MnFeRhAl (P4̄m2) by r2SCAN meta-GGA -> 3d orbital population per Mn atom (occupied states) 5.5, occupied Mn 3d band centre relative to EF -3.09 eV, 3d orbital population per Fe atom (occupied states) 6.8, occupied Fe 3d band centre relative to EF -2.43 eV, 4d orbital population per Rh atom (occupied states) 8.5, occupied Rh 4d band centre relative to EF -3.19 eV